First-principles data

Crystal  Case  Theory  Remark  Result
V_O with NH added, near the amorphous Al₂O₃/amorphous In₃GaZn₂O₈ interface  0.4 Å into the amorphous In3GaZn2O8 from interface 1  HISS  one site in one model; the passivant doesn't stay bonded at the defect; includes a wider rearrangement of the stack; an unsure charge correction; the same calculation in HSE06 missed its lab check  transition level above valence band of amorphous In3GaZn2O8 (+6/+3) 1.70 eV
interstitial O near the interface of amorphous HfO2 on amorphous In3GaZn2O8  5.4 Å into the amorphous In3GaZn2O8 from interface 2, bonded to 2 O at charge +2, bonded to 2 In + 1 Zn at charge -2  HSE06 hybrid DFT  one site in one model; the glass itself may hold the carrier; its depth differs with its charge; this method missed its lab check  transition level above valence band of amorphous In3GaZn2O8 (+2/0) 0.80 eV; transition level below conduction band of amorphous In3GaZn2O8 (+2/0) 1.47 eV; transition level above valence band of amorphous HfO2 (+2/0) 0.98 eV; transition level below conduction band of amorphous HfO2 (+2/0) 4.58 eV